Simulation summary

Calculations on tricarbonyl(trimethylenemethane)ruthenium adsorbed on a full inhibitor layer of pivalic acid (bound by tBuCOOH + OH* → C5H9O2* + H2O; 0.7 per nm²) on methylated amorphous SiO2 (a model of SiOCH), with 2.8 Si-CH3 and 1.4 OH per nm² (1.45 nm² cell) with rev-vdW-DF2//r²SCAN+rVV10 (remark: not checked against measurements; one patch of a glass that a learned potential made; the slab may have a lower form) yield a molecular adsorption energy (negative if bound) of -0.50 eV.

Calculations on bis(diethylamino)silane adsorbed on a full inhibitor layer of (dimethylamino)trimethylsilane (bound by SiMe3(NMe2) → SiC5H14N* + ½ H2; 2.0 per nm²) on clean tungsten (110) surface (1.48 nm² cell) with rev-vdW-DF2//r²SCAN+rVV10 (remark: not checked against measurements; it binds more strongly between the inhibitors) yield a molecular adsorption energy (negative if bound) of -0.57 eV.